- cubic La6Sn2CO in Fm-3m: DFT-r2SCAN unscreened Drude plasma energy 3.40 eV, ħω of the lowest plasmon 8.93 eV, solar absorptivity of the opaque material 51 %, T_vis of a 10 nm film 29 %, ⟨ε2^inter⟩ (800–2500 nm) 18
- monoclinic CuN4O10 in P21/m: r²SCAN+rVV10 hole effective mass at 4 degrees from the crystallographic a direction 9.2 m0
- monoclinic Y3Pt4Al2 in C2/m: DFT-r2SCAN volume-specific absorption cross-section σ_abs/V of a small sphere in H₂O (400–700 nm) 23 μm²/μm³, volume-specific absorption cross-section σ_abs/V of a small sphere in H₂O (700–1350 nm) 5.8 μm²/μm³
- orthorhombic BaCu5Al2 in Immm: DFT-r2SCAN 5p-projected electron count per Ba site in the occupied bands 6.0, barycentre of the filled part of the Ba 5p band referenced to the Fermi energy -13.13 eV, 3d-projected electron count per Cu site in the occupied bands 9.8, barycentre of the filled part of the Cu 3d band referenced to the Fermi energy -3.07 eV, 3p-projected electron count per Al site in the occupied bands 2.7, barycentre of the filled part of the Al 3p band referenced to the Fermi energy -2.62 eV
- tetragonal Fr2ZnF4 in I4/mmm: DFT-r2SCAN r2SCAN gap without SOC 4.96 eV
- monoclinic La2CoRhO6 in C2/m: r²SCAN+U E_f -2.51 eV per atom
- rhombohedral Mg4Pd3Cu in R-3m: DFT-r2SCAN mean Bader charge on magnesium atoms 1.58 e, mean Bader charge on palladium atoms -1.74 e, mean Bader charge on copper atoms -1.08 e
- triclinic CaFeV(P2O7)2 in P1: r²SCAN+U average volume per atom 13.0 Å³/atom